Simulation summary

At the r2SCAN meta-GGA level, MnPb2 (space group #140) (remark: not the ground state; doubtful) shows an elastic constant C44 of 20.08 GPa, a highest zone-centre vibration of the computed cell of 171.3 cm⁻¹, an orbital moment of the most magnetic element of 0.047 μB, a Poisson's ratio (Hill average) of 0.310, a longitudinal speed of sound in a polycrystal of 2.649 km/s and a transverse speed of sound in a polycrystal of 1.389 km/s.
At the r2SCAN meta-GGA level, discandium carbide (space group #164) (ε_biax = -1.5% in the (0001) plane) shows a volume of 17.6 Å³/atom.
According to HSE06 hybrid DFT, BaCa2ScO4F (space group #140) has a volume of 14.6 Å³/atom.
At the HSE06 hybrid DFT level, HfVNi4 (space group #59) (using the VMoNi4 cell parameters) shows a density of states within about 0.4 eV of the Fermi level of 0.576 states/eV per atom.
At the HSE06 hybrid DFT level, cesium niobate (space group #160) shows a density of 5.887 g/cm³, a mean distance to the nearest neighbour of 2.052 Å, a lattice constant a of 6.002 Å, a lattice constant c of 7.426 Å and a mean distance from the Cs site to its 12 nearest neighbours of 3.019 Å.
At the TASK level, NaHCl2 (space group #58) (uniaxial strain ∥ [010]: +4.5%, transverse dimensions constant) shows a theoretical smallest direct gap of 8.953 eV.
At the DFT (PBEsol) level, MnFe5Ga4 (space group #123) (+1.12% [100]/[001] shear strain) shows a mean distance to the nearest neighbour of 2.452 Å and a shortest distance from Fe to its first shell of neighbours of 2.403 Å.
At the SevenNet-l3i5 (machine-learned potential) level, Li2CdSiS2Se2 (space group Cc) shows a shear modulus (Hill average) of 14.83 GPa, a Young's modulus (Hill average) of 39.08 GPa, a highest zone-centre vibration of the computed cell of 498.0 cm⁻¹, an energy relative to the Fmm2 order of -1.993 meV/atom, a Poisson's ratio (Hill average) of 0.318 and a longitudinal speed of sound in a polycrystal of 4.035 km/s.